DFT results

formula & symmetry & theory & plasma frequency [eV] & rms Fermi velocity [×10⁵ m/s] & resistivity times mean free path [×10⁻¹⁶ Ω m²] & lowest plasma frequency [eV] & highest plasma frequency [eV] & resistivity times mean free path along best axis [×10⁻¹⁶ Ω m²] \\
\hline
orthorhombic Ca$_{12}$MgPd$_{5}$ & Immm, orthorhombic & DFT (r2SCAN) & 2.70 & 3.52 & 25.6 & 2.64 & 2.80 & 24.0 \\